Relaxed structures from a DFT study of the step ZnEt* → Zn* + Et* (earlier: ZnEt2 dissociates at its bond to Et) on bare Ir(111)

They can include metastable forms, forms that only their symmetry keeps from distorting, and reference structures, such as a clean host or a free molecule. Many lattices were held, and may come from another functional. Learned potentials proposed many of the starting structures, and made any amorphous part.

A slab (4 C, 10 H, 64 Ir and 1 Zn atoms), relaxed in r2SCAN+rVV10 with the first 32 atoms held:
79
Lattice="10.8437 0 0 -5.4218 9.3909 0 0 0 21" pbc="T T F"
Ir 0 1.565 4.75
Ir 2.711 1.565 4.75
Ir 5.422 1.565 4.75
Ir 8.133 1.565 4.75
Ir -1.355 3.913 4.75
Ir 1.355 3.913 4.75
Ir 4.066 3.913 4.75
Ir 6.777 3.913 4.75
Ir -2.711 6.261 4.75
Ir 0 6.261 4.75
Ir 2.711 6.261 4.75
Ir 5.422 6.261 4.75
Ir -4.066 8.608 4.75
Ir -1.355 8.608 4.75
Ir 1.355 8.608 4.75
Ir 4.066 8.608 4.75
Ir 1.355 0.783 6.963
Ir 4.066 0.783 6.963
Ir 6.777 0.783 6.963
Ir 9.488 0.783 6.963
Ir 0 3.13 6.963
Ir 2.711 3.13 6.963
Ir 5.422 3.13 6.963
Ir 8.133 3.13 6.963
Ir -1.356 5.478 6.963
Ir 1.355 5.478 6.963
Ir 4.066 5.478 6.963
Ir 6.777 5.478 6.963
Ir -2.711 7.826 6.963
Ir 0 7.826 6.963
Ir 2.711 7.826 6.963
Ir 5.422 7.826 6.963
Ir 8.151 0.002 9.165
Ir -1.343 2.337 9.164
Ir 1.354 2.349 9.174
Ir 4.065 2.342 9.155
Ir 6.788 2.342 9.154
Ir -2.7 4.694 9.158
Ir 0.012 4.684 9.17
Ir 2.704 4.686 9.168
Ir 5.425 4.697 9.159
Ir -1.354 7.04 9.151
Ir 1.365 7.041 9.152
Ir 4.076 7.048 9.155
Ir -4.061 7.056 9.167
Ir -5.406 9.388 9.189
Ir -2.72 9.388 9.172
Ir 0.006 9.387 9.154
Ir 2.722 1.565 11.328
Ir 5.417 1.563 11.334
Ir -1.361 3.922 11.337
Ir 4.08 3.912 11.336
Ir 6.773 3.922 11.334
Ir -2.695 6.247 11.332
Ir 0.006 6.271 11.334
Ir 2.71 6.267 11.33
Ir 5.418 6.251 11.331
Ir -1.33 8.603 11.331
Ir 1.351 8.601 11.339
Ir 0.025 1.589 11.361
Ir 8.085 1.597 11.364
Ir 4.069 8.557 11.374
Ir 1.372 3.915 11.483
Ir -4.034 8.587 11.487
Zn 9.421 0.781 13.317
C 1.383 3.984 13.609
C -3.852 8.563 13.612
H -2.84 8.912 13.848
H 0.4 3.613 13.918
H 1.435 5.044 13.877
H 2.475 2.143 14.017
H 3.484 3.592 14.022
H -3.394 6.476 14.008
H 5.723 6.845 14.048
H -4.537 9.341 13.979
C 2.491 3.207 14.288
C -4.127 7.24 14.296
H 2.392 3.273 15.381
H -4.074 7.356 15.388

A slab (4 C, 10 H, 64 Ir and 1 Zn atoms), relaxed in rev-vdW-DF2 with the first 32 atoms held:
79
Lattice="10.8437 0 0 -5.4218 9.3909 0 0 0 21" pbc="T T F"
Ir 0 1.565 4.75
Ir 2.711 1.565 4.75
Ir 5.422 1.565 4.75
Ir 8.133 1.565 4.75
Ir -1.355 3.913 4.75
Ir 1.355 3.913 4.75
Ir 4.066 3.913 4.75
Ir 6.777 3.913 4.75
Ir -2.711 6.261 4.75
Ir 0 6.261 4.75
Ir 2.711 6.261 4.75
Ir 5.422 6.261 4.75
Ir -4.066 8.608 4.75
Ir -1.355 8.608 4.75
Ir 1.355 8.608 4.75
Ir 4.066 8.608 4.75
Ir 1.355 0.783 6.963
Ir 4.066 0.783 6.963
Ir 6.777 0.783 6.963
Ir 9.488 0.783 6.963
Ir 0 3.13 6.963
Ir 2.711 3.13 6.963
Ir 5.422 3.13 6.963
Ir 8.133 3.13 6.963
Ir -1.356 5.478 6.963
Ir 1.355 5.478 6.963
Ir 4.066 5.478 6.963
Ir 6.777 5.478 6.963
Ir -2.711 7.826 6.963
Ir 0 7.826 6.963
Ir 2.711 7.826 6.963
Ir 5.422 7.826 6.963
Ir 8.149 0.001 9.179
Ir -1.344 2.338 9.178
Ir 1.353 2.35 9.191
Ir 4.065 2.343 9.169
Ir 6.787 2.343 9.17
Ir -2.702 4.694 9.172
Ir 0.012 4.685 9.184
Ir 2.703 4.686 9.183
Ir 5.425 4.697 9.172
Ir -1.354 7.04 9.166
Ir 1.363 7.041 9.167
Ir 4.074 7.049 9.172
Ir -4.061 7.056 9.183
Ir -5.406 9.387 9.203
Ir -2.72 9.388 9.187
Ir 0.005 9.388 9.169
Ir 0.02 1.585 11.388
Ir 2.721 1.565 11.357
Ir 5.416 1.564 11.363
Ir 8.087 1.594 11.387
Ir -1.361 3.921 11.364
Ir 4.078 3.912 11.365
Ir 6.772 3.922 11.364
Ir -2.697 6.248 11.361
Ir 0.006 6.27 11.362
Ir 2.708 6.266 11.359
Ir 5.418 6.253 11.36
Ir -1.332 8.603 11.36
Ir 1.35 8.602 11.368
Ir 4.069 8.565 11.402
Ir 1.37 3.915 11.517
Ir -4.035 8.587 11.516
Zn 9.396 0.796 13.395
C -3.847 8.562 13.65
C 1.379 3.978 13.653
H 1.414 5.048 13.921
H -2.829 8.921 13.882
H 0.393 3.59 13.96
H -4.544 9.341 14.017
H 2.503 2.143 14.063
H 3.497 3.62 14.069
H -3.364 6.47 14.05
H 5.735 6.825 14.089
C 2.502 3.217 14.335
C -4.111 7.234 14.337
H 2.397 3.284 15.437
H -4.059 7.356 15.438

A slab (4 C, 10 H, 64 Ir and 1 Zn atoms), relaxed in PBEsol with the first 32 atoms held:
79
Lattice="10.8437 0 0 -5.4218 9.3909 0 0 0 21" pbc="T T F"
Ir 0 1.565 4.75
Ir 2.711 1.565 4.75
Ir 5.422 1.565 4.75
Ir 8.133 1.565 4.75
Ir -1.355 3.913 4.75
Ir 1.355 3.913 4.75
Ir 4.066 3.913 4.75
Ir 6.777 3.913 4.75
Ir -2.711 6.261 4.75
Ir 0 6.261 4.75
Ir 2.711 6.261 4.75
Ir 5.422 6.261 4.75
Ir -4.066 8.608 4.75
Ir -1.355 8.608 4.75
Ir 1.355 8.608 4.75
Ir 4.066 8.608 4.75
Ir 1.355 0.783 6.963
Ir 4.066 0.783 6.963
Ir 6.777 0.783 6.963
Ir 9.488 0.783 6.963
Ir 0 3.13 6.963
Ir 2.711 3.13 6.963
Ir 5.422 3.13 6.963
Ir 8.133 3.13 6.963
Ir -1.356 5.478 6.963
Ir 1.355 5.478 6.963
Ir 4.066 5.478 6.963
Ir 6.777 5.478 6.963
Ir -2.711 7.826 6.963
Ir 0 7.826 6.963
Ir 2.711 7.826 6.963
Ir 5.422 7.826 6.963
Ir 8.15 0.001 9.15
Ir 4.065 2.342 9.141
Ir 6.787 2.342 9.139
Ir -2.7 4.694 9.144
Ir 5.425 4.697 9.144
Ir -1.354 7.04 9.139
Ir 1.364 7.04 9.139
Ir 4.075 7.046 9.143
Ir 0.005 9.387 9.139
Ir -1.344 2.337 9.151
Ir 1.354 2.35 9.163
Ir 0.011 4.685 9.156
Ir 2.703 4.686 9.156
Ir -4.061 7.056 9.155
Ir -5.406 9.388 9.173
Ir -2.72 9.388 9.16
Ir 0.024 1.587 11.333
Ir 2.725 1.562 11.307
Ir 5.418 1.563 11.306
Ir 8.084 1.595 11.334
Ir -1.36 3.92 11.311
Ir 4.083 3.911 11.311
Ir 6.774 3.92 11.307
Ir -2.693 6.244 11.31
Ir 5.416 6.249 11.308
Ir 0.006 6.271 11.308
Ir 2.709 6.268 11.305
Ir -1.33 8.602 11.306
Ir 1.35 8.601 11.313
Ir 4.065 8.559 11.342
Ir 1.372 3.914 11.438
Ir -4.036 8.586 11.44
Zn 9.431 0.789 13.287
C 1.429 3.954 13.554
C -3.885 8.526 13.553
H 1.443 5.022 13.837
H -2.915 8.986 13.819
H 2.593 2.14 13.894
H 0.459 3.538 13.88
H 3.563 3.633 13.877
H -3.213 6.476 13.856
H 5.862 6.672 13.908
H -4.668 9.218 13.934
C 2.581 3.212 14.185
C -4.024 7.162 14.184
H 2.53 3.26 15.292
H -3.979 7.225 15.291
